According to r2SCAN, ZnGa6Sn2 intermetallic (C2/m, #12) has a reflectivity at 450 nm of 77 %, a reflectivity at 550 nm of 77 %, a reflectivity at 633 nm of 79 % and a reflectivity at 650 nm of 79 %. According to r2SCAN+U+rVV10 shifted to the HSE06 gap, Pm2MnCl8 (promethium manganese chloride) (C2/m, #12) has a n∞ of 1.87, an ε_inf of 3.49, an index of refraction at 589 nm of 1.90, a long-wavelength Δn of 0.087, a birefringence at a wavelength of 589 nm of 0.094 and an Abbe number of 36. At the r2SCAN+rVV10 level, C4H7ONICl (P-1, #2) shows an elastic constant C44 of 6.2 GPa, an elastic constant C55 of 8.7 GPa, an elastic constant C66 of 10.5 GPa, an elastic constant C14 of 2.4 GPa, an elastic constant C15 of -4.9 GPa and an elastic constant C16 of -6.0 GPa. At the r2SCAN with spin–orbit coupling level, GaCl3 (gallium chloride) (C2/m, #12) shows a spin-orbit-induced spin splitting in the valence band of 0.00 meV, a spin-splitting parameter α of the valence band of 0.00 eV Å, a conduction-band spin splitting of 0.00 meV and a spin-splitting parameter α of the conduction band of 0.00 eV Å. At the HSE06 level, FeRhIrPt intermetallic (Pmmm, #47) shows a calculated band gap Eg of 0.00 eV. At the r2SCAN level, Sc3IrGa2Al3 intermetallic (P-62m, #189) shows a heat of formation of -0.88 eV/atom. At the r2SCAN level, MoRh6Zn5 intermetallic (Cmmm, #65) shows a density of states at the Fermi level of 0.35 per eV per atom. According to r2SCAN, Pd4Au3Bi2 intermetallic (C2/m, #12) has a Bader volume averaged over Pd sites of 16.9 Å3, a Bader volume averaged over Au sites of 19.2 Å3 and a Bader volume averaged over Bi sites of 19.5 Å3.